Ag₂ZnSiS₃Se (Cm, No. 8), fixed Ag₂CdSiS₃Se cell
functional: r2SCAN
lowest ω_opt(Γ) (< 0 if imaginary): 46.43 1/cm

beta1-Cu₃Al (Fm-3m, No. 225), biaxially strained by -1% in the (111) plane
functional: LDA
lowest ω_opt(Γ) (< 0 if imaginary): 184.5 1/cm

Pb₄SSe₂Te (P4/mmm, No. 123), biaxially strained by +1% in the (001) plane
functional: PET-MAD-S 1.6 (machine-learned potential)
lowest ω_opt(Γ) (< 0 if imaginary): -79.32 1/cm

PbGe₉Si₂ (P3m1, No. 156)
functional: PET-MAD-S 1.6 (machine-learned potential)
lowest ω_opt(Γ) (< 0 if imaginary): 27.56 1/cm

TiPtSTe₃ (Pm, No. 6)
functional: rVV10
lowest ω_opt(Γ) (< 0 if imaginary): 71.38 1/cm

Rb₅CuO₂Te (P4/mmm, No. 123)
functional: PBEsol
lowest ω_opt(Γ) (< 0 if imaginary): 44.79 1/cm

Ca3Sn2PbTe6 (C2/m), -0.5% biaxial strain in the (001) plane
functional: r2SCAN
lowest ω_opt(Γ) (< 0 if imaginary): -26.95 1/cm

B2 potassium hydride, biaxially strained by -1.2% in the (001) plane
functional: LDA
lowest ω_opt(Γ) (< 0 if imaginary): 509.9 1/cm
one-third of the trace of the high-frequency dielectric tensor: 3.438
long-wavelength index of refraction (isotropic average): 1.854
ne − no: 0.005
experiment: unstrained KH (cubic, Fm-3m): refractive index = 1.453 (at 589 nm)